crystal  case  theory  remark  shortest edge of the pseudocubic cell [Å]  middle edge of the pseudocubic cell [Å]  longest edge of the pseudocubic cell [Å]
tetragonal (P42/nmc) Hf0.25Zr0.75O2 with Ba on 6.25% of the cation sites and compensating vacancies on 3.12% of the O sites  stress-free, one quasi-random Zr23Hf7Ba2O62 cell  HSE06  not checked against measurements; the tetragonal cell is distorted, and is tetragonal only on average  5.112  5.176  5.178
monoclinic (P21/c) Hf0.5Zr0.5O2 with uncompensated vacancies on 1.56% of the O sites  clamped to the polar phase's (001) plane at +2% biaxial strain, in its own lowest orientation, one quasi-random Hf16Zr16O63 cell  PBEsol  not checked against measurements  5.130  5.135  5.345